{"formula": "BN", "sg": "F-43m, cubic", "case": "carbon-on-nitrogen substitution (CN), most favourable atomic arrangement for each defect charge", "xc": "r²SCAN", "remark": "not checked against measurements", "P_min (q = 0), lowest principal value of the elastic dipole tensor P_ij (P > 0 for expansion) [eV]": 2.6, "P_2 (q = 0), elastic dipole tensor eigenvalue with P_1 ≤ P_2 ≤ P_3 (positive for expansion) [eV]": 6.5, "largest principal value of the elastic dipole tensor in charge state 0 (positive for lattice expansion) [eV]": 6.5}
{"formula": "indium gallium zinc oxide", "sg": "R3m", "case": "Er atom occupying an In lattice site, charge-neutral defect, ordered configuration, averaged over crystal directions", "xc": "HSE06 (partly with r2SCAN force constants) + T-matrix and Boltzmann transport", "remark": "the same calculation in r2SCAN missed its lab check; the real, disordered material conducts heat much less well", "κ_lat(300 K) at a defect concentration of 1×10¹⁷ cm⁻³ [W m-1 K-1]": 25.4, "κ_lat(300 K) at a defect concentration of 1×10¹⁸ cm⁻³ [W m-1 K-1]": 25.3, "κ_ph (T = 300 K, n_def = 1 × 10¹⁹ cm⁻³) [W m-1 K-1]": 24.9, "κ_L at 300 K with 1 × 10²⁰ defects/cm³ [W m-1 K-1]": 22.6, "κ_L at 300 K with 1 × 10²¹ defects/cm³ [W m-1 K-1]": 16.2}
{"formula": "Fe", "sg": "Im-3m, cubic", "case": "N–vacancy complex, FM, N coordinated by 5 Fe", "xc": "RPBE", "remark": "rough, from a coarse k-mesh", "relaxation volume [Å3]": 2.8}
{"formula": "molybdenum silicide (MoSi₂)", "sg": "I4/mmm, tetragonal", "case": "γ-line for a rigid shift of 1/2[1-11] on the (110) plane, interplanar spacing at the slip plane 2.33 Å, 3% tensile strain normal to the slip plane, work against the constant normal stress included", "xc": "r²SCAN", "magnitude of the slip displacement vector [Å]": 4.518}
{"formula": "W(110) (clean surface)", "case": "reaction HfCp(OMe)3 → Hf(C5H5)(OMe)2* + OMe* (HfCp(OMe)3 = (cyclopentadienyl)trimethoxohafnium) at a full inhibitor layer of acetic acid (bound by AcOH → C2H3O2* + ½ H2; 7.4 per nm²), lateral cell area 1.48 nm², under 10 Pa of gas", "xc": "transition-state theory on optB88-vdW//r2SCAN+rVV10", "remark": "not checked against measurements; from a constrained structure, not a true saddle; the final products' energy is unknown; with estimated vibrations", "log10 of the net turnover frequency in s⁻¹ at 150 °C, neglecting competing reactions": -82.6, "log10 of the net turnover frequency in s⁻¹ at 250 °C, neglecting competing reactions": -68.0, "log10 of the net turnover frequency in s⁻¹ at 350 °C, neglecting competing reactions": -58.1}
{"formula": "self-trapped-hole peroxide state (q = +2) in a-In-Ga-Zn-O with In:Ga:Zn = 10:1:1", "case": "on atoms near (within a few Å of) an O site of the highest valence state, which started with one Zn bond of 2.08 Å and In bonds of 2.10, 2.11 and 2.21 Å", "xc": "HISS", "remark": "a learned potential made the glass; not checked against measurements, and a related check on crystals missed; one site in one model", "transition level ε(0/2+) measured down from the CBM [eV]": 1.74, "transition level ε(0/2+) measured from the VBM [eV]": 1.24}
{"formula": "an adlayer of acac on Al/Sc-terminated Al3Sc(111)", "case": "1.16 nm² cell, acac: acetylacetonate", "xc": "RPBE//rev-vdW-DF2", "remark": "not checked against measurements; the surface itself rearranges; at best metastable in rev-vdW-DF2; a forced packing, past saturation", "Ē_f per adsorbate (θ = 4.3 nm⁻², zero of energy: CH₄(g), H₂O(g), H₂(g)) [eV]": 6.75}
{"formula": "reaction Mo((CH3)3CN)2(N(CH3)2)2* + O* → Mo(CH3C(CH2)(CH3)N)((CH3)3CN)(N(CH3)2)2* + OH* on Mo(110) precovered with 4.6 O per nm²", "case": "1.75 nm² surface supercell", "xc": "rev-vdW-DF2", "breaking C-H bond distance at the TS [Å]": 1.55, "transition-state H–O distance for the bond being formed [Å]": 1.11, "magnitude of the imaginary vibrational wavenumber at the saddle point, slab kept rigid [cm⁻¹]": 722, "net Bader charge of the adsorbate at the transition state [e]": -2.35, "ΔE_ZPE‡ for the forward reaction [eV]": -0.15}